{"formula": "ScInGaAl3P6", "sg": "P3", "xc": "r2SCANh", "mixing energy relative to In2GaAl3P6 and Sc2GaAl3P6 in the P31m structure [meV atom⁻¹]": 2.093}